Computed values

Formula & Case & Theory & Remark & Result \\
\hline
clean Si(001)-2×1 & reaction B(CH3)3(g) → B(CH3)2* + CH3* (dissociative adsorption; the two halves go to the two atoms of one dimer) at whichever two nearby dimer atoms give the lowest path (bare Si and bare Si), 2.36 nm² cell & r²SCAN+rVV10 & - & outward dipole moment of the cell at the transition state relative to the unreacted surface 0.08 e Å; transition-state Hirshfeld charge of the reacting boron atom 0.03 e; transition-state Hirshfeld charge of the reacting carbon atom -0.14 e; change in the outward cell dipole on forming the adsorbed products, relative to the surface before the step 0.39 e Å \\
Si$_{0.5}$Ge$_{0.5}$(100) fully covered by OH–Si–Ge–H dimers, with the adsorbates on alternating sides of the row & etch step (*GeH)(*Si)2Si(OH) + H2O(g) + H2O(g) → (*GeH)(*Si)Si(OH)2 + *SiH + H2O(g) (H2O breaking the Si-Si back bond, with a second H2O as the proton's relay), 1.22 nm² surface cell, reaction at Si breaking its 2.36 Å bond, initial-state bond distances 1.66 Å (O), 2.35 Å (Si), 2.36 Å (Si) and 2.47 Å (Ge) & r²SCAN+rVV10 & one random arrangement of the alloy & outward dipole moment of the cell at the TS relative to the unreacted surface 0.28 e Å; shift in the out-of-plane dipole per cell relative to the pre-step surface (positive toward vacuum, after reaction and loss of any volatile product) -0.01 e Å \\